Simulation summary

tetragonal InLiS₂ [I4/mcm, No. 140]
functional: AM05
formation energy: -0.71 eV per atom

monoclinic In₄NP₂As [Pm, No. 6]
functional: DFT-LDA
formation energy: -0.12 eV per atom

cubic AgCu₄Sr [F4̄3m, No. 216]
functional: HSE
remark: doubtful: it includes the strain energy of another functional's geometry
formation energy: -0.01 eV per atom

Mg2ZrO4 [C2/m]
functional: r2SCAN+D3(BJ)-ATM
remark: doubtful: it includes the strain energy of another functional's geometry
formation energy: -3.23 eV per atom

rhombohedral ZnAgAu₂ [R3̄m, No. 166]
functional: DFT-LDA
formation energy: -0.09 eV per atom

orthorhombic GaFe [Cmcm, No. 63]
functional: DFT-LDA
remark: not the ground state
formation energy: -0.07 eV per atom

Mo3S3Se2Te [Cm]
functional: rev-vdW-DF2
remark: doubtful: it includes the strain energy of another functional's geometry
formation energy: -0.77 eV per atom

trigonal Mo₂Ta₃Nb₄ [P3̄m1, No. 164]
functional: PET-OMAD-S (machine-learned potential)
formation energy: -0.04 eV per atom

orthorhombic SnSr₂S₄ [Ama2, No. 40]
functional: BEEF-vdW
formation energy: -1.52 eV per atom

orthorhombic AlIn₃P₂As₂ [Pmm2, No. 25]
functional: SOGGA
formation energy: -0.20 eV per atom

rhombohedral TaLiN₂ [R3̄m, No. 166]
functional: SevenNet-0 (machine-learned potential)
formation energy: -1.05 eV per atom

WCu2Ag [P4/mmm]
functional: PET-MAD-S 1.6 (machine-learned potential)
formation energy: 0.28 eV per atom

rhombohedral In₃Ga₂As₂Bi₃ [R3m, No. 160]
functional: optB86b-vdW
remark: doubtful: it includes the strain energy of another functional's geometry
formation energy: -0.01 eV per atom

tetragonal Na₅F₄Br [I4/m, No. 87]
functional: PET-MAD-S 1.6 (machine-learned potential)
formation energy: -2.64 eV per atom

tetragonal Cr₂NbTa₃ [P4/mmm, No. 123]
functional: SevenNet-0 (machine-learned potential)
formation energy: -0.05 eV per atom

hexagonal CuBaAs [P6̄m2, No. 187]
functional: r²SCAN
formation energy: -0.91 eV per atom

orthorhombic AlKS₂ [Ama2, No. 40]
functional: HSE
formation energy: -1.41 eV per atom

monoclinic AlZnCu₄ [C2/m, No. 12]
functional: r²SCAN
remark: doubtful: it relaxed to a cell whose proportions differ from the given one's by over 8%
formation energy: -0.15 eV per atom

monoclinic SnAu₂Zn [Pm, No. 6]
functional: WC
remark: doubtful: it includes the strain energy of another functional's geometry
formation energy: -0.06 eV per atom

monoclinic Sr₅Ba₃Si₁₆ [Pm, No. 6]
functional: PET-OMAD-S (machine-learned potential)
formation energy: -0.35 eV per atom

orthorhombic MoTi₅ [Cmmm, No. 65]
functional: PET-MAD-S 1.6 (machine-learned potential)
formation energy: -0.06 eV per atom

Fr2AsIBr4 [I4mm]
functional: GGA-PBEsol
formation energy: -1.22 eV per atom

TaRhCo4 [F-43m]
functional: r2SCAN+rVV10
formation energy: -0.19 eV per atom

orthorhombic AuMgBa₂ [Amm2, No. 38]
functional: OFR2
formation energy: -0.37 eV per atom

orthorhombic Mg₄STe₃ [Pmn2₁, No. 31]
functional: GGA-PBEsol
formation energy: -0.96 eV per atom

monoclinic RhMo [P2/m, No. 10]
functional: PET-OMat-S (machine-learned potential)
formation energy: -0.20 eV per atom

cubic TiSiO₄ [F4̄3m, No. 216]
functional: HSE
formation energy: -3.09 eV per atom

hexagonal SnNi₆Hf [P6̄m2, No. 187]
functional: r²SCAN
formation energy: -0.27 eV per atom

monoclinic TaHf₂Se₄Te₂ [C2/m, No. 12]
functional: rVV10
formation energy: -0.88 eV per atom

cubic In₇Au₄Sb [P4̄3m, No. 215]
functional: AM05
formation energy: -0.22 eV per atom

orthorhombic AlAgMoTi [Pmmm, No. 47]
functional: SevenNet-0 (machine-learned potential)
remark: doubtful: it relaxed to a cell whose proportions differ from the given one's by over 8%
formation energy: -0.22 eV per atom

W2TiSi2C5 [P3m1]
functional: HSE
formation energy: 0.24 eV per atom